We ran DFT-PBEsol on tetragonal KCsBrI (space group P4mm, no. 99) (+2% (100) biaxial strain) and found that its calculated band gap is 3.9 eV.

When Pb2BiTaO6 (space group I4/m) is calculated with HSE06@PBE, the calculated band gap is 2.4 eV.

We ran PBE+D2 on cubic zirconium monosilicide (ZrSi) (space group F-43m, no. 216) (remark: doubtful: so small a gap may close between the k-points) and found that its calculated band gap is 0.0 eV. When ZrSi (phase not stated) is measured, the band gap is 0 eV (metallic, no gap).

We ran RPBE on orthorhombic lithium orthoantimonate (Li3SbO4) (space group Pmn21, no. 31) and found that its calculated band gap is 2.7 eV.